First-principles data

oxygen-deficient Al-doped rutile TiO₂ (2 Ti-site Al and 1 O vacancy in 16 f.u.), lowest arrangement found, (001) film clamped to the lattice of RuO2, space group Cm, the ideal rutile cell's axes a ≤ b, single domain at 0 K and fixed strain
functional: DFT-PBEsol
remark: the same calculation in r2SCAN+rVV10 missed its lab check; the rutile cell can't hold a distortion that may lower it; a very soft mode makes the permittivity uncertain normal to the film; functionals disagree over twofold along one direction; functionals disagree on whether it's polar; the cell is polar, so this may be a frozen ferroelectric's response; undoped rutile TiO2 comes out much too soft
mean static dielectric constant ε_0: 960
static dielectric constant perpendicular to the film: 2730
static relative permittivity along the a axis: 82.6
static relative permittivity along the b axis: 82.6
static k value in the c direction: 2730

niobium (Nb) (Im-3m, no. 229), interstitial Co (Coᵢ) diffusion
functional: optB86b-vdW on r2SCAN geometries
remark: not checked against measurements; activation energies built on it missed their lab check
migration barrier in all three dimensions: 0.05 eV

In-Ga-Zn oxide (amorphous, 1:1:2 metal atomic ratio), O atom (bonded to 2 In and 1 Zn; 3.21 Å from the defect) at an O vacancy holding one H (charge -1; as H on metal; the missing O was bonded to 1 In, 1 Ga and 2 Zn; nearest metals In at 1.7 Å, In at 2.1 Å, Zn at 2.2 Å, Ga at 2.7 Å and Zn at 3.2 Å)
functional: DFT (r2SCAN)
remark: such values missed their lab check; a learned potential made the glass; metals trap two of the electrons, and in HSE06 such forms are almost never as stable as charge +1; includes a lasting rearrangement of the glass; the sign means little, as η is near 1
¹⁷O quadrupolar coupling constant C_Q: 2.12 MHz
asymmetry parameter of the nuclear quadrupole interaction: 0.94

wurtzite AlN with Mg on 8.33% of the cation sites and Zr on 8.33% of the cation sites, (0001) film at -2% biaxial strain, one quasi-random Al40Mg4Zr4N48 cell
functional: r2SCAN+rVV10
mean net Bader charge of Al: 2.50 e
mean net Bader charge of Mg: 1.69 e
mean net Bader charge of Zr: 2.28 e
mean net Bader charge of N: -2.41 e

clean Si0.5Ge0.5(001)-2×1, band of the Si-H stretch of SiH bonded to two Ge and Si (one mode per cell) at the reacting site after the step SiH2Cl2(g) → SiHCl2* + H* (at the two atoms of one dimer (bare Si and bare Si)), 2.5 nm² cell
functional: rev-vdW-DF2
remark: not checked against measurements; the product may have lower forms
integrated IR absorption intensity per cell, polarised along the surface normal: 10 km/mol

interstitial S atom inside a free-standing 2H-MoS₂ monolayer at +4% biaxial strain
functional: hybrid DFT (HSE06)
preferred charge state when the Fermi level lies at the middle of the band gap: 0.00 e
stable charge state, max.: 1 e
stable charge state, min.: 0.00 e

clean (0001) surface of ruthenium, Cl atom (in Cl4Mo; bonded to Mo, and to Ru of the surface; one of 2 alike) of the adsorbed product of the step MoCl5 → MoCl4* + Cl*, coverage 0.99 per nm²
functional: r2SCAN+rVV10
remark: the product may have lower forms
interatomic distance between bonded Cl and Mo atoms: 2.43 angstrom
Cl(adsorbate)-Ru(surface) bond distance: 2.51 angstrom
perpendicular height above the outermost heavy atom of the adsorbate-free substrate: 2.5 angstrom

Σ41 (540)[001] symmetric tilt grain boundary in fcc Au
functional: DFT (r2SCAN)
remark: not checked against measurements; may depend on the cell's size
work of separation (W_sep): 1.90 J/m^2

amorphous InGaZnO₄ quenched at 3 K/ps, Ga atom (bonded to 4 O; 3.52 Å from the defect) at interstitial H (charge -1; as H on metal; nearest metals Ga at 1.6 Å, In at 2.1 Å, Zn at 2.6 Å, Zn at 3.2 Å and Zn at 3.3 Å)
functional: DFT (r2SCAN)
remark: such values missed their lab check; a learned potential made the glass; usually not the lowest form at this charge; includes a lasting rearrangement of the glass
quadrupole interaction constant C_Q of the ⁷¹Ga nucleus: 17.5 MHz
asymmetry parameter of the nuclear quadrupole interaction: 0.35

gas-phase reaction BiPh3 → BiPh2 + Ph
functional: PBE0-D3(BJ)
remark: not checked against measurements
reaction enthalpy for bond cleavage at 298 K: 249.9 kJ/mol
entropy of reaction at 298 K and 1 bar: 197 J/(mol K)

bilayer of WSSe (Se-W-S from the bottom) on MoSe2 with its upper layer shifted 7/12 of the cell's long diagonal from AbA AbA stacking, sites lettered from the bottom, anions in capitals, strained to a common lattice, AbA BcB is at 1/3
functional: r2SCAN+rVV10
remark: not checked against measurements
stacking energy relative to AbA BcB: 6.79 meV per unit cell
interlayer separation measured between the facing planes of atoms: 3.352 angstrom
change in electrostatic potential from the bottom vacuum to the top vacuum: -646.1 mV

*SiClOH → *SiOH + *Cl on t-WSi₂(112) (tetragonal phase, Si-terminated)
functional: r2SCAN+rVV10//rev-vdW-DF2
remark: the same calculation in rev-vdW-DF2 missed its lab check
transition-state energy relative to the adsorbed reactant: 0.40 eV

germanium (space group Fd-3m) substitutionally doped with indium to 8.1×10²⁰ atoms/cm³ (1.85 atomic percent), periodic array of neutral dopants, at the undoped r2SCAN lattice, no spin-orbit coupling, conduction band edge taken at L
functional: HSE06 on r2SCAN geometries
remark: not checked against measurements
energy of the VBM above the Fermi level for the undoped host at the same hole concentration, assuming rigid bands: 0.358 eV
Fermi-level density of states N(E_F) for the same number of holes in rigid host bands: 3.7e+21 per eV per cm³

Pt5GaP (P4/mmm), r2SCAN structure
functional: DFT-PBEsol
remark: the lattice has imaginary phonons at 295 K in one or more functionals
G/A (ballistic) across (001): 0.210 ×10¹⁵ S/m²
G/A (ballistic) across (100): 0.184 ×10¹⁵ S/m²
G/A (ballistic) across (110): 0.190 ×10¹⁵ S/m²
G/A (ballistic) across (101): 0.200 ×10¹⁵ S/m²
G/A (ballistic) across (111): 0.196 ×10¹⁵ S/m²

IrAl(110) slab with one F atom substituted at the Ir site 2.3 Å below its Al/Ir-terminated surface, F relaxes off the site
functional: BEEF-vdW on rescaled rev-vdW-DF2 geometries
remark: the same calculation in rev-vdW-DF2 missed its lab check on pure metals
substitution energy of F for Ir (F referenced to gas-phase HF minus ½ H₂, Ir to solid Ir): 2.36 eV
energy of the impurity at this site relative to the same kind of site 4.4 Å deep (negative means more stable here): -0.53 eV

layered hexagonal AlN co-doped with 16.7 cat% Ca and 16.7 cat% Si, held flat, stress-free, one quasi-random Al32Ca8Si8N48 cell
functional: r2SCAN+rVV10
cell volume normalised by the number of cation sites: 21.05 Å3
c/a axial ratio: 1.273